Calculated properties

compound  symmetry  functional  theoretical smallest direct gap [eV]  theoretical band gap including spin-orbit coupling [eV]
ZnBeS2  Pmn21, No. 31  HSE06  3.90  3.90
Si3CCl8  P-1, No. 2  HSE06  5.88  5.81